Task: estimate the r2SCAN on r2SCAN+rVV10 geometries result for Mo-site-doped 2H-MoTe2 (P63/mmc) with an atomic ratio Ru/(Mo + Ru) of 4.17% (5.4×10²⁰ cm⁻³) (bulk layered, fixed cell of the undoped crystal (r2SCAN+rVV10), periodic neutral dopants, C2v site, SOC excluded) (remark: not checked against measurements; another form is close in energy, and other methods may prefer it).
Answer: energy of the conduction valley at K relative to the band edge (undoped host) 0.139 eV, change on doping in the energy of the conduction valley at K relative to the band edge -0.018 eV, depth of the valence valley at K below the valence band edge (undoped host) 0.071 eV and change on doping in the depth of the valence valley at K below the valence band edge -0.004 eV